Computed values

Crystal; Space group; Case; Method; Remark; Result; lab value
Ca2MgTe2S; Immm; -; WC; -; E_form -1.59 eV atom⁻¹; -
ScInSb2S6; R3m; +3% biaxial strain in the (0001) plane; rVV10; -; atomic volume 24.6 Å^3/atom; -
rhombohedral Ti₂Se₃; R3̄c; -; r2SCAN; -; E_form -1.31 eV atom⁻¹; -
tetragonal MgCuIn; I4mm; -; WC; doubtful; average Fermi velocity 9.727 10⁵ m/s; -
Rh2ZnIn; P4/mmm; -2% biaxial strain in the (110) plane; PET-OMat-S (machine-learned potential); without LO-TO splitting; highest-frequency Γ mode without LO–TO splitting 223 1/cm; -
tetragonal Ba₂HfTaO₆; P4/mmm; -; PBEsol; -; "elastic constant C33 360.8 GPa; elastic constant C44 77.08 GPa; Poisson's ratio (Voigt–Reuss–Hill average) 0.276; aggregate compressional wave velocity VP 5.952 km s⁻¹; speed of sound (shear waves, polycrystal) 3.310 km s⁻¹; Debye temperature from elastic constants 456.2 K"; -
V2Ru2Co3Pt; Fmmm; -; AM05; -; D(E) averaged from about 0.4 eV below to about 0.4 eV above EF 0.994 states/eV per atom; -
monoclinic YSeO₃F; P2₁/m; +0.75% uniaxial strain along [100]; r2SCAN+D3(BJ)-ATM; -; static relative permittivity 7.6; -
cubic W₂VMo; Fm3̄m; -; TPSS; -; E_form -0.08 eV atom⁻¹; -
rhombohedral CdAt₂; R3̄m; -; PET-MAD-S 1.6+D3(BJ) (machine-learned potential); -; compression modulus 18 GPa; -
trigonal BaMg₂AsBi; P3m1; -; PBEsol; -; "orientationally averaged effective hole mass (harmonic average) 0.172 m_0; arithmetic mean of the Voigt and Reuss shear moduli 27.33 GPa; Young's modulus (Voigt–Reuss–Hill average) 67.17 GPa; elastic constant C11 75.70 GPa; elastic constant C12 24.72 GPa"; -
TaSeS; P2/m; -; HSE06; -; computed electronic band gap 0.00 eV; TaSeS (1T, P-3m1): band gap 0 eV (a metal, no gap)
hexagonal Hf₂ZrAl₆; P6/mmm; -; PBEsol; -; "elastic constant C33 199.6 GPa; elastic constant C44 87.10 GPa; Poisson's ratio (Voigt–Reuss–Hill average) 0.240; aggregate compressional wave velocity VP 5.727 km s⁻¹; speed of sound (shear waves, polycrystal) 3.348 km s⁻¹; Debye temperature from elastic constants 426.5 K"; -
cubic Cd₄SnSiO₈; F4̄3m; -; PET-OMAD-S (machine-learned potential); -; "lowest ω_opt(Γ) (< 0 if imaginary) 59.34 1/cm; lattice thermal conductivity (κxx + κyy + κzz)/3 at 300 K 4.625 W/m·K; isotropic average of the lattice thermal conductivity tensor at 300 K in the absence of isotopic disorder 4.685 W/m·K"; -
cubic ScPdAuZn; F4̄3m; -; LDA; -; "D(E) averaged from about 0.2 eV below to about 0.2 eV above EF 0.480 states/eV per atom; average Fermi velocity 6.919 10⁵ m/s"; -
cubic Mn₂CoAl; F4̄3m; +1.5% biaxial strain in the (110) plane; r2SCAN; doubtful: the run may have ended in a false, metastable or unconverged electronic or spin state; atomic volume 13.1 Å^3/atom; -